DFT results

Within DFT-PBEsol, Ge7Si3 [R3m] (-3% equibiaxial strain in (0001)) is found to have an average of the two in-plane principal stresses (tension taken as positive) of -6.266 GPa.
Within DFT (LDA), Pb2NbTiO6 [P4/mmm] (+3.6% biaxial strain in the (110) plane, other dimensions held) is found to have an average of the two in-plane principal stresses (tension taken as positive) of 13.57 GPa.
HfZr3O8 [P-4m2] (-3% biaxial strain in the (001) plane) was studied in DFT-PBE, where its average of the two in-plane principal stresses (tension taken as positive) equals -17.58 GPa.
Ni2Cu3 [C2/m] ((001) plane strained biaxially by +2.4%, remaining dimensions unchanged) was studied in DFT-PBE, where its average of the two in-plane principal stresses (tension taken as positive) equals 7.691 GPa.
SnGe4Si [Imm2] ((001) plane strained biaxially by +2%, remaining dimensions unchanged) was studied in DFT-PBEsol, where its average of the two in-plane principal stresses (tension taken as positive) equals 2.713 GPa.
Within DFT-PBE, Ag3CuIn8 [C222] (-3% equibiaxial strain in (001)) is found to have an average of the two in-plane principal stresses (tension taken as positive) of -4.388 GPa.
Co2PtPd [Pmmm] (-0.75% biaxial strain in the (001) plane) was studied in PET-OMat-S (machine-learned potential), where its average of the two in-plane principal stresses (tension taken as positive) equals -2.506 GPa.
PbSn5O6 [P4mm] (+3% equibiaxial strain in (001)) was studied in rev-vdW-DF2, where its average of the two in-plane principal stresses (tension taken as positive) equals 4.097 GPa.
Si5GeN8 [Pm] (-3% biaxial strain in the (001) plane) was studied in DFT-r2SCAN, where its average of the two in-plane principal stresses (tension taken as positive) equals -15.33 GPa.
SnGe2SiO8 [C2] (-3% equibiaxial strain in (100)) was studied in rigid-ion Morse (force field), where its average of the two in-plane principal stresses (tension taken as positive) equals -0.359 GPa.
Within DFT-r2SCAN, TiSiN2O [P2_1] ((001) plane strained biaxially by +4.5%, remaining dimensions unchanged) is found to have an average of the two in-plane principal stresses (tension taken as positive) of 12.79 GPa.
Within DFT-r2SCAN, Ru5Cu2Al7 [P4/mmm] (+2.4% equibiaxial strain in (001)) is found to have an average of the two in-plane principal stresses (tension taken as positive) of 8.059 GPa.